{"compound": "monoclinic PdPt₅Ge₂Si", "space_group": "#8", "system": "neutral Pt(Ge) defect, 27-atom cell", "method": "HSE06 hybrid DFT", "density of states within about 0.4 eV of the Fermi energy [states/eV per atom]": 0.303}
{"compound": "Cu₄Pt", "system": "slab cut parallel to the (001) plane, about 7 Å thick, with Ag for the outermost Cu", "method": "r2SCAN meta-GGA", "density of states within about 0.2 eV of the Fermi energy [states/eV per atom]": 0.319}
{"compound": "Ba3P2O8", "space_group": "R-3m", "system": "Si substituting for P, 1 in 8", "method": "DD-r2SCANH", "theoretical width of the largest electronic gap close to E_F [eV]": 5.613, "net spin magnetisation per cell [μB]": 1, "maximum spin magnetic moment on a single atom [μB]": 0.660}
{"compound": "monoclinic CdZnCu₂Pt₄Sc₈", "space_group": "#10", "method": "r2SCAN+SOC", "average volume per atom [A^3/atom]": 17.9}
{"compound": "Zr2NiCu", "space_group": "P21/m", "method": "vdW-DF-C09", "density of states within about 0.2 eV of the Fermi energy [states/eV per atom]": 0.833}
{"compound": "LiYBr4", "space_group": "P2/m", "method": "r2SCAN+D3(BJ)", "average volume per atom [A^3/atom]": 29.1}
{"compound": "orthorhombic GeF₂", "space_group": "#19", "system": "Pb(Ge) defect, 1 in 8", "method": "rVV10", "ΔE_sub [eV]": -0.90}
{"compound": "hexagonal Ni₃Co", "space_group": "#187", "system": "(11-20) surface, 7.4 Å film", "method": "EAM (force field)", "surface formation energy [J/m2]": 2.09}
{"compound": "Ti6TaCo5", "space_group": "Immm", "method": "PET-OMat-S (machine-learned potential)", "bulk elastic modulus [GPa]": 156}
{"compound": "rhombohedral AlCu₂Co₂", "space_group": "#166", "system": "(10-11) surface, 6.6 Å film", "method": "DFT (PBEsol)", "avg. NN distance r_NN [angstrom]": 2.395, "slab thickness between the outermost nuclei [angstrom]": 5.485, "shortest interatomic distance [angstrom]": 2.324}
{"compound": "RuTi₂Si₂", "system": "slab cut parallel to the (100) plane, about 9 Å thick (on the ordered crystal's own axes), with Hf for the outermost Ti", "method": "MS1", "WF [eV]": 3.97}
{"compound": "cubic WBaO₃", "space_group": "#221", "method": "DFT (PBEsol)", "density of states within about 0.4 eV of the Fermi energy [states/eV per atom]": 0.340}
{"compound": "tetragonal ZrSc₄Mg", "space_group": "#123", "system": "(101) surface, 12.4 Å film", "method": "WC", "remark": "doubtful: it includes the strain energy of another functional's geometry", "surface formation energy [J/m2]": 1.51}
{"compound": "tetragonal Rb₂N₃I", "space_group": "#127", "method": "HSE06 hybrid DFT", "theoretical width of the largest electronic gap close to E_F [eV]": 5.111, "theoretical E_gap (HOMO-LUMO) [eV]": 5.111}
{"compound": "SrAl2Te4", "space_group": "Cccm", "system": "neutral Al-on-Te antisite (site 2 of 2), 28-atom cell, from the pure elements", "method": "r2SCAN meta-GGA", "E_form [eV]": 4.12}
{"compound": "tetragonal Rh₂Ti₂Y", "space_group": "#139", "system": "(100) surface, 8.4 Å film", "method": "DFT (PBEsol)", "WF [eV]": 3.86}
{"compound": "hexagonal NbTaN₂", "space_group": "#187", "system": "(11-20) surface, 5.9 Å film", "method": "DFT (PBEsol)", "density of states within about 0.2 eV of the Fermi energy [states/eV per atom]": 0.612}
{"compound": "orthorhombic Sn₃Y₂La₄N₂", "space_group": "#44", "method": "SevenNet-0 (machine-learned potential)", "formation energy [eV/atom]": -1.04}
{"compound": "florenskyite (FeTiP)", "system": "(001) surface, 10.1 Å film", "method": "r2SCAN meta-GGA", "remark": "doubtful", "WF [eV]": 3.83}
{"compound": "tetragonal InRh₂Ta₂", "space_group": "#139", "method": "DFT (PBEsol)", "density of states within about 0.2 eV of the Fermi energy [states/eV per atom]": 0.780, "shear modulus (VRH average) [GPa]": 41.54, "Young's modulus (Voigt–Reuss–Hill average) [GPa]": 115.9, "elastic stiffness coefficient c11 [GPa]": 225.2, "elastic stiffness coefficient c12 [GPa]": 194.0, "elastic stiffness coefficient c13 [GPa]": 172.1}
{"compound": "monoclinic PdNi₃ZrHf₂As₄", "space_group": "#8", "method": "r2SCAN+rVV10", "harmonic mean of the directional hole effective masses [m_e]": 0.574, "formation energy referenced to the I-42m phases of Hf₂ZrNi₄As₄ and Hf₂ZrPd₄As₄ [meV atom⁻¹]": 5.322}
{"compound": "YCo2Ge2", "space_group": "Cmme", "system": "Pd substituting for Co (5-fold site), 1 in 12", "method": "r2SCAN meta-GGA", "unit cell dimension a [angstrom]": 5.684, "b [angstrom]": 5.691, "c-axis length [angstrom]": 9.710, "average distance from the dopant site to its 5 nearest neighbors [angstrom]": 2.501, "relative variation of the volume per atom [%]": 1.606}
{"compound": "hexagonal TaHfB₄", "space_group": "#191", "system": "Zr(Hf) defect, 1 in 4", "method": "r2SCAN+rVV10", "remark": "doubtful", "density of states within about 0.4 eV of the Fermi energy [states/eV per atom]": 0.228}
{"compound": "trigonal TiCr₄Se₈", "space_group": "#164", "system": "Te(Se) defect (4-fold site), 1 in 16", "method": "PET-OMat-S (machine-learned potential)", "ΔE_sub [eV]": 0.52}